According to transition-state theory on r²SCAN+rVV10 (no better than guessing on published processes), the initial uptake of tricarbonyl(cycloheptatriene)molybdenum after the inhibitor butanal (100 Pa; a full layer wherever it stays) on bare Mo(110) vs. amorphous Si3N4 (4.3 nm⁻² NH2, 4.3 nm⁻² NH) (partial pressure of the precursor: 10 Pa) (remark: this method missed its lab check on sticking probabilities; first steps on ideal surfaces, not a film's selectivity; one patch of a glass that a learned potential made; the slab has a lower form; this approach missed its lab check on selectivity; uptake on Mo(110) may be too low) has a log10 of the uptake rate on Mo(110) over that on Si3N4 (150 °C) of -35.7, a log10 of the uptake rate on Mo(110) over that on Si3N4 (250 °C) of -29.4 and a log10 of the uptake rate on Mo(110) over that on Si3N4 (350 °C) of -25.1.